Computed values

F-43m CdS(110) on Pnnm OsAs2(010)
functional: r²SCAN+rVV10
work per unit area to separate the interface into two free surfaces: 0.618 J m⁻²
shortest interatomic distance across the interface: 2.22 angstrom
dipole potential step across the interface: 0.137 eV

Fm-3m Pt(111) on P4/mmm FeNi(101), fit 2
functional: r²SCAN+rVV10
work per unit area to separate the interface into two free surfaces: 4.84 J m⁻²
shortest interatomic distance across the interface: 2.41 angstrom
work function difference (Pt minus FeNi): 0.712 eV

tetragonal TiGa₃ (101)/tetragonal LaOF (101) interface
functional: r²SCAN+rVV10
remark: this method failed a lab check: work of separation
work per unit area to separate the interface into two free surfaces: 1.27 J m⁻²

R-3m CuCrO2(1-102) on P-4m2 InGaP2(100) [zincblende (110)], fit 2
functional: r²SCAN+rVV10
work per unit area to separate the interface into two free surfaces: 0.713 J m⁻²
shortest interatomic distance across the interface: 2.28 angstrom
dipole potential step across the interface: -0.168 eV

face-centered cubic Ag (111)/rhombohedral RbSmSe₂ (10-14) interface, lattice match 2
functional: r²SCAN+rVV10
remark: this method failed a lab check: work of separation
work per unit area to separate the interface into two free surfaces: 0.726 J m⁻²

tetragonal ThOTe (001)/hexagonal MoSe₂ (0001) interface
functional: r²SCAN+rVV10
work per unit area to separate the interface into two free surfaces: 0.287 J m⁻²
shortest interatomic distance across the interface: 3.84 angstrom
dipole potential step across the interface: -0.0160 eV

P3121 Te(10-10) on C2/m In2Ge2O7(110)
functional: r²SCAN+rVV10
work per unit area to separate the interface into two free surfaces: 0.337 J m⁻²
shortest interatomic distance across the interface: 2.70 angstrom
dipole potential step across the interface: -0.580 eV

tetragonal Cu₂WS₄ (001)/orthorhombic Bi₂SiO₅ (100) interface
functional: r²SCAN+rVV10
work per unit area to separate the interface into two free surfaces: 0.358 J m⁻²
shortest interatomic distance across the interface: 3.04 angstrom
dipole potential step across the interface: -0.671 eV

Pm-3m LaPd3(111) on R-3m B6P(0001)
functional: r²SCAN+rVV10
remark: this method failed a lab check: work of separation
work per unit area to separate the interface into two free surfaces: 3.13 J m⁻²

cubic Y₂O₃ (110)/trigonal CaMg₂Sb₂ (10-11) interface
functional: r²SCAN+rVV10
work per unit area to separate the interface into two free surfaces: 1.28 J m⁻²
shortest interatomic distance across the interface: 1.94 angstrom
dipole potential step across the interface: -1.73 eV

face-centered cubic Ag (100)/cubic Pd₁₃Te₃ (100) interface
functional: r²SCAN+rVV10
work per unit area to separate the interface into two free surfaces: 2.34 J m⁻²
shortest interatomic distance across the interface: 2.63 angstrom
work function difference (Ag minus Pd₁₃Te₃): -0.430 eV

α-W (110)/orthorhombic GeS (100) interface, lattice match 2
functional: r²SCAN+rVV10
remark: this method failed a lab check: work of separation
work per unit area to separate the interface into two free surfaces: 1.96 J m⁻²

Fm-3m Al(111) on P2/c Lu2WO6(001)
functional: r²SCAN+rVV10
remark: this method failed a lab check: work of separation
work per unit area to separate the interface into two free surfaces: 1.47 J m⁻²

bcc Nb (110)/cubic NiMnSb (110) interface
functional: r²SCAN+rVV10
work per unit area to separate the interface into two free surfaces: 3.33 J m⁻²
shortest interatomic distance across the interface: 2.58 angstrom
work function difference (Nb minus NiMnSb): 0.0623 eV

orthorhombic Zn₂SnO₄ (100) [spinel (110)]/cubic Ar (110) interface
functional: r²SCAN+rVV10
work per unit area to separate the interface into two free surfaces: 0.194 J m⁻²
shortest interatomic distance across the interface: 2.69 angstrom
dipole potential step across the interface: 0.637 eV

Zr-terminated SrZrO₃ (101) covered by Ir (001)
functional: r²SCAN+rVV10
remark: this method failed a lab check: a work of adhesion's change between two substrates
reversible work per unit area to separate the interface into two free surfaces: 1.94 J m⁻²
adhesion energy Wad (capped at twice the metal's surface energy): 1.94 J m⁻²
θc: 117 °

Im-3m Na(110) on P42/mnm Ti2N(210)
functional: r²SCAN+rVV10
work per unit area to separate the interface into two free surfaces: 1.19 J m⁻²
shortest interatomic distance across the interface: 2.53 angstrom
work function difference (Na minus Ti₂N): -1.15 eV

tetragonal SrHCl (001)/tetragonal GeO₂ (100) interface
functional: r²SCAN+rVV10
work per unit area to separate the interface into two free surfaces: 0.205 J m⁻²
shortest interatomic distance across the interface: 3.09 angstrom
dipole potential step across the interface: 0.0138 eV

P-3m1 TiS2(0001) on P63/mmc WSe2(0001), fit 2
functional: r²SCAN+rVV10
work per unit area to separate the interface into two free surfaces: 0.335 J m⁻²
shortest interatomic distance across the interface: 3.42 angstrom
dipole potential step across the interface: 0.872 eV

I41/amd Sn(110) on Fm-3m Fe3Si(100)
functional: r²SCAN+rVV10
work per unit area to separate the interface into two free surfaces: 2.63 J m⁻²
shortest interatomic distance across the interface: 2.59 angstrom
work function difference (Sn minus Fe₃Si): 0.277 eV

monoclinic Ba₂Bi₂O₅ (100)/rhombohedral NaLuS₂ (10-14) interface
functional: r²SCAN+rVV10
work per unit area to separate the interface into two free surfaces: 0.755 J m⁻²
shortest interatomic distance across the interface: 2.10 angstrom
dipole potential step across the interface: -0.877 eV

P63/mmc Cr2AlC(0001) on Pm-3m LaZn(110)
functional: r²SCAN+rVV10
work per unit area to separate the interface into two free surfaces: 3.20 J m⁻²
shortest interatomic distance across the interface: 2.41 angstrom
work function difference (Cr₂AlC minus LaZn): 1.60 eV

R-3m NiBr2(0001) on P63/mmc MoSe2(0001)
functional: r²SCAN+rVV10
work per unit area to separate the interface into two free surfaces: 0.248 J m⁻²
shortest interatomic distance across the interface: 3.62 angstrom
dipole potential step across the interface: 0.0289 eV

orthorhombic CoGe₂ (201)/orthorhombic NiSi (001) interface
functional: r²SCAN+rVV10
work per unit area to separate the interface into two free surfaces: 2.48 J m⁻²
shortest interatomic distance across the interface: 2.32 angstrom
work function difference (CoGe₂ minus NiSi): 0.249 eV